Computed values

AgCdGaTe$_{3}$ [Cm, #8], (010) surface plane, 8.9 Å film; rMS-RPBEl; theoretical smallest direct gap 1.468 eV